DFT results

Calculations on Hg1 Mn4 O8 [No. 12] with MACE-MPA-0 (machine-learned potential) (remark: doubtful; without LO-TO splitting) yield a highest optical phonon frequency at Γ of 518 cm^-1.

Calculations on Na2HCl [R-3m] (-2.4% biaxial strain in the (0001) plane) with GGA-PBEsol (remark: without LO-TO splitting) yield a highest optical phonon frequency at Γ of 682 cm^-1.

With SevenNet-l3i5 (machine-learned potential), we obtain for Mn2 Ni1 Te4 [No. 227] (remark: without LO-TO splitting) a highest optical phonon frequency at Γ of 219 cm^-1.

With PET-OMat-S (machine-learned potential), we obtain for hexagonal La2O2S [No. 164] ((11-20)-plane biaxial strain: +2.4%) (remark: without LO-TO splitting) a highest optical phonon frequency at Γ of 380 cm^-1.